Within DFT-PBEsol, WHfTiVO8 [P2] is found to have a DOS within ~0.4 eV of EF of 0.521 states/eV per atom, a spin polarisation near the Fermi level of 61.47 % and a maximum atom-resolved spin moment of 1.836 μB. Within DFT-PBEsol, selenium on the phosphorus site (Se_P) in BaZn2P2 [I4/mmm] (substitution level 1/10) is found to have a DOS within ~0.4 eV of EF of 0.134 states/eV per atom. Phosphorus on the sulfur site (P_S) in SnPtSSe3 [P3m1] (substitution level 1/4) was studied in vdW-DF-C09, where its DOS within ~0.4 eV of EF equals 0.164 states/eV per atom. PbZrSe3 [Cm] was studied in rev-vdW-DF2 (remark: doubtful: the average over energy may be far from the value at the Fermi level itself, and can even change the other way), where its DOS within ~0.4 eV of EF equals 0.240 states/eV per atom. V2Si3C5 [P3m1] was studied in DFT-PBE, where its DOS within ~0.4 eV of EF equals 0.392 states/eV per atom, its spin polarisation near the Fermi level equals 7.55 % and its maximum atom-resolved spin moment equals 0.123 μB. Within revTPSS, HfZrCN [P3m1] is found to have a DOS within ~0.4 eV of EF of 0.321 states/eV per atom. Ag [Im-3m] was studied in DFT-PBE (remark: doubtful), where its DOS within ~0.4 eV of EF equals 0.287 states/eV per atom. ZrMoN2 [P-6m2] was studied in optB88-vdW, where its DOS within ~0.4 eV of EF equals 0.448 states/eV per atom.